Computed values

Q: What does GGA-PBE give for VB$_{2}$ (vanadium diboride) (P6/mmm, No. 191) (at the lattice parameters of TaB$_{2}$)?
A: The mean nearest-neighbor separation is 2.008 Å and the avg. NN distance at the V site (12 neighbors) is 2.444 Å.

Q: What does GGA-PBEsol give for Ga$_{4}$HfO$_{8}$ (C2/m, No. 12) (at the lattice parameters of Ga$_{4}$GeO$_{8}$)?
A: The mean nearest-neighbor separation is 1.854 Å and the avg. NN distance at the Hf site (6 neighbors) is 2.027 Å.